First-principles data

[r²SCAN+DMFT at 600 K, paramagnetic] Ti2ON in P4/mmm: m*/m_DFT from DMFT = 1.33, Sommerfeld parameter γ per f.u. in dynamical mean-field theory (DMFT) = 6.7 mJ/(mol K²), instantaneous local moment from dynamical mean-field theory = 1.498 Bohr magnetons, DMFT local moment m_loc on long timescales = 0.19 Bohr magnetons, E_g (DMFT, paramagnetic) = 0.0 eV
[r²SCAN+DMFT at 600 K, paramagnetic] Hf2TiN3 in I4/mmm: m*/m_DFT from DMFT = 1.19, instantaneous local moment from dynamical mean-field theory = 1.464 Bohr magnetons, E_g (DMFT, paramagnetic) = 0.0 eV